DFT results

At the r2SCAN level, Cs₂La₂Ti₃O₁₀ (Fmm2) shows a volume of 14.6 Å³ per atom. According to r2SCAN, TiMnB₄ (P6/mmm) has a volume of 8.2 Å³ per atom.